DFT results

According to WC, ordered Zn₀.₇₅Cd₀.₂₅S (No. 215) (remark: doubtful: it includes the strain energy of another functional's geometry) has an enthalpy of mixing ΔH_mix from the F4̄3m end members ZnS and CdS of 14.54 meV atom⁻¹.
According to Stillinger-Weber (force field), ZnCd3S4 (P-43m) has an enthalpy of mixing ΔH_mix from the F4̄3m end members ZnS and CdS of 16.88 meV atom⁻¹.